HSE predicts that ordered Ga0.5Al0.5Sb in No. 31 has a CBM effective mass of 0.15 m0.
GGA-PBEsol gives Sc4N2Se3 in No. 12 a CBM effective mass of 0.65 m0.
LDA predicts that In2Ga2S3Se in Cm has a CBM effective mass of 0.15 m0.
LDA predicts that Cs2GeBrCl4I in No. 107 has a CBM effective mass of 0.45 m0.
r²SCAN gives Pb3CdSSe3 in No. 8 (remark: doubtful) a CBM effective mass of 0.24 m0.
AM05 predicts that BaGa2Se4 in No. 66 has a CBM effective mass of 0.36 m0.
BEEF-vdW gives ZrSe2I2 in No. 2 a CBM effective mass of 1.83 m0.
WC predicts that YGaO3 in No. 167 has a CBM effective mass of 0.51 m0.
r²SCAN predicts that ordered SrCaSi0.25Ge0.75 in No. 107 has a CBM effective mass of 0.38 m0.
r²SCAN gives ordered Sr0.5Ca0.5B2C2 in No. 97 a CBM effective mass of 0.80 m0.
r2SCAN+D3(BJ) gives a two-dimensional crystal of CuP2BiSe6 in No. 148 (2 layers thick) a CBM effective mass of 0.17 m0.
MVS predicts that B4CO4 in No. 82 has a CBM effective mass of 0.53 m0.
MVS gives AgBC4P4 in No. 215 a CBM effective mass of 1.84 m0.
rVV10 gives a two-dimensional crystal of GaAlS3 in No. 36 (2 layers thick) a CBM effective mass of 0.37 m0.
LDA gives Ga2SeTe2 in No. 9 a CBM effective mass of 0.14 m0.
LMBJ predicts that Mg2AgInS4 in No. 8 has a CBM effective mass of 0.33 m0.